Formula & System & Theory & Remark & Shortest pseudocubic lattice parameter [Å] & Length of the middle pseudocubic axis [Å] & Long-axis lattice parameter of the pseudocubic cell [Å] \\
\hline
lanthanum and tantalum co-doped HfO2, antipolar orthorhombic phase (Pbca), at 6.25% and 6.25% of cation sites, respectively & in-plane lattice fixed to the polar phase's (001) plane at -2% biaxial strain, most stable orientation of this phase, one Hf28La2Ta2O64 special quasirandom structure & r2SCAN+rVV10 & not checked against measurements & 4.957 & 5.150 & 5.247 \\
antipolar orthorhombic (Pbca) Hf0.75Zr0.25O2 with Ba on 6.25% of the cation sites and compensating vacancies on 3.12% of the O sites & stress-free, one quasi-random Hf23Zr7Ba2O62 cell & DFT (PBEsol) & not checked against measurements & 4.998 & 5.113 & 5.271 \\
Pbcn-phase HfO2 with Ce substituting 6.25% of the cations & in-plane lattice fixed to the polar phase's (001) plane at +1% biaxial strain, most stable orientation of this phase, one Hf30Ce2O64 special quasirandom structure & DFT (r2SCAN) & not checked against measurements & 5.109 & 5.321 & 5.595 \\
scandium and phosphorus co-doped Hf0.5Zr0.5O2, antipolar orthorhombic phase (Pbca), at 3.12% and 3.12% of cation sites, respectively & zero external stress, random alloy modelled by one Hf15Zr15ScPO64 SQS & DFT (r2SCAN) & not checked against measurements & 5.024 & 5.095 & 5.262 \\